Simulation summary

| Crystal | Space group | Theory | Calculated energy gap [eV] |
|---|---|---|---|
| Sr2GeAs2 | Pmc21, No. 26 | r²SCANh | 0.00 |
| CdInPSe | R3m, No. 160 | DD-r²SCANH with spin-orbit coupling | 1.50 |
| Mg5Tl2In12Si5As4P20 | I-42m | G0W0 with spin-orbit coupling | 1.37 |
| LiCaLaTeO6 | Pc, No. 7 | r2SCAN meta-GGA | 4.44 |
| Na4Al3Ge3O12(OH) sodalite | R3c, No. 161 | HSE06 hybrid DFT | 5.35 |
| SrLa2Y2Al2SiO12 | I41/acd, No. 142 | HSE06 hybrid DFT | 5.06 |
| Sc4V3SiO16 | C222, No. 21 | r²SCAN+U | 0.00 |
| Ir2GaAs | Pmn21 | HSE06 hybrid DFT | 0.00 |